When a surface Hf atom (bonded to 4 O and 2 F; 3.4 Å below the surface's top heavy atom) of F/a-HfO<sub>2</sub> at 6.7 F atoms nm⁻² is calculated with r²SCAN on r²SCAN+rVV10 geometries (remark: one small patch, and a learned potential made the glass; the surface is metastable, as it has a lower form), the initial-state Bader charge of Hf (no core hole) is 2.65 e and the atoms-in-molecules (AIM) charge on Hf with the core vacancy present and its charge counted is 2.81 e.